Simulation summary

PET-MAD-S 1.6 (machine-learned potential) run on As₄In₇PSb₂ [R3m] finished: bulk modulus = 52 GPa